Formula & Symmetry & System & Theory & Remark & ²⁹Si A-tensor principal component of least magnitude [MHz] & Intermediate-magnitude principal value of the ²⁹Si hyperfine tensor [MHz] & ²⁹Si A-tensor eigenvalue of greatest magnitude [MHz] \\
\hline
elemental silicon (Si) & - & (Al_Si + Al_Si) complex, charge -1, spin 1/2, about D3d symmetry, nucleus: Si with 4 Si at 2.36 Å, 4.37 Å from the atom with the most spin, mean of 6 alike & HSE06 & the isotropic part lacks core polarization & 1.25 & 1.61 & 1.84 \\
beta-trisilicon tetranitride & - & Mn_Si, charge -1, spin 2, about Cs symmetry, nucleus: Si with 4 N at 1.70 to 1.74 Å, 2.99 Å from the atom with the most spin & HSE06 & the isotropic part lacks core polarization & -3.69 & -4.11 & -6.27 \\
4H-carborundum & - & (v_Si + Cl_C) complex, 4H polytype, charge 0, spin 1/2, on the hexagonal site of C and the quasi-cubic site of Si, about C1 symmetry, nucleus: Si with 4 C at 1.84 to 1.90 Å, 1.84 Å from the atom with the most spin, the higher in isotropic coupling's size of 2 such & HSE06 & the isotropic part lacks core polarization & 28.8 & 29.4 & 30.7 \\
zinc-blende SiGe & F-43m & vacancy of Si, an ordered alloy, charge +1, spin 1/2, about C3v symmetry, nucleus: Si with 4 Ge at 2.40 to 2.41 Å, 2.41 Å from the atom with the most spin, mean of 3 alike & HSE06 & sensitive to the k-mesh; the isotropic part lacks core polarization & -3.81 & -5.91 & -17.8 \\
alpha-quartz silicon(IV) oxide & P3221, no. 154 & B_Si, charge +1, spin 1, about C2 symmetry, nucleus: Si with 4 O at 1.60 to 1.66 Å, 3.55 Å from the atom with the most spin, mean of 2 alike & HSE06 & a lower, rearranged state exists; HSE06, which gave the structure, may spread the hole too far; the isotropic part lacks core polarization & 0.28 & 2.39 & 2.69 \\